tetragonal Ir<sub>3</sub>CuAl<sub>4</sub> in P4/mmm
functional: MACE-MPA-0 (machine-learned potential)
remark: without LO-TO splitting
top zone-centre optical mode: 381 cm-1

tetragonal Sc<sub>2</sub>Rh<sub>4</sub>Pt<sub>2</sub>B in I4/mmm
functional: PBEsol
remark: without LO-TO splitting
top zone-centre optical mode: 672 cm-1

CdHg3Se2Te2 in R3m
functional: MACE-MPA-0 (machine-learned potential)
remark: without LO-TO splitting
top zone-centre optical mode: 155 cm-1

Au6Ag5In in Immm
functional: PET-MAD-S 1.6 (machine-learned potential)
remark: without LO-TO splitting
top zone-centre optical mode: 142 cm-1

tetragonal Ti<sub>4</sub>WGe<sub>3</sub> in I4/mcm
functional: PET-OMAD-S (machine-learned potential)
remark: without LO-TO splitting
top zone-centre optical mode: 313 cm-1

Pb4SnS2Se3 in Cm
functional: PET-OMat-S (machine-learned potential)
remark: without LO-TO splitting
top zone-centre optical mode: 211 cm-1

monoclinic AgZnInSe<sub>3</sub> in Cm
functional: SevenNet-0 (machine-learned potential)
remark: without LO-TO splitting
top zone-centre optical mode: 201 cm-1

tetragonal HfRhNiZn in I-4m2
functional: MACE-MPA-0 (machine-learned potential)
remark: without LO-TO splitting
top zone-centre optical mode: 184 cm-1

monoclinic Ti<sub>4</sub>TaAl<sub>5</sub> in P2/m
functional: PBEsol
remark: without LO-TO splitting
top zone-centre optical mode: 332 cm-1

hexagonal Ta<sub>2</sub>PtAl<sub>3</sub> in P6<sub>3</sub>/mmc
functional: EAM (force field)
remark: doubtful: it relaxed to a cell whose proportions differ from the given one's by over 8%; without LO-TO splitting
top zone-centre optical mode: 426 cm-1

tetragonal Ta<sub>3</sub>Nb<sub>5</sub> in P4/mmm
functional: PBEsol
remark: without LO-TO splitting
top zone-centre optical mode: 214 cm-1

monoclinic Sc<sub>3</sub>BiS<sub>6</sub> in P2<sub>1</sub>/m
functional: PBEsol
remark: without LO-TO splitting
top zone-centre optical mode: 355 cm-1

orthorhombic La<sub>2</sub>AuCu in Pmn2<sub>1</sub>
functional: SevenNet-l3i5 (machine-learned potential)
remark: without LO-TO splitting
top zone-centre optical mode: 110 cm-1

monoclinic Sr<sub>2</sub>Bi<sub>2</sub>O<sub>2</sub>Te<sub>3</sub> in C2/m
functional: MACE-MPA-0 (machine-learned potential)
remark: without LO-TO splitting
top zone-centre optical mode: 520 cm-1

hexagonal Au<sub>3</sub>Zn in P-6m2
functional: SevenNet-0 (machine-learned potential)
remark: without LO-TO splitting
top zone-centre optical mode: 200 cm-1

rhombohedral PtPdNi<sub>2</sub> in R-3m
functional: PBEsol
remark: without LO-TO splitting
top zone-centre optical mode: 266 cm-1